Calculated properties

* HF + HCOOH (T = 280 °C, p = 15000 Pa): B3LYP-D3(BJ) (remark: the pressure is the additive's, beside 1,000 Pa of HF) ETS (additive-assisted, on oxide) 0.23 eV